Computed values

cubic thallium dodecahydro-closo-dodecaborate(201) (Fm-3) by r2SCAN+rVV10 => surface energy γ 0.21 J m⁻²
monoclinic CsSbS2 (P2_1/c) by r2SCAN+rVV10 => min ω_opt(Γ) 34 cm-1, highest optical phonon frequency for q → 0 including the nonanalytic term 374 cm-1, mean polar phonon frequency 56 cm-1